{"compound": "As2Pd8Pt", "space_group": "C2/m, #12", "system": "(110) surface, 7.7 Å film", "method": "DFT (PBEsol)", "theoretical band gap [eV]": 0.00}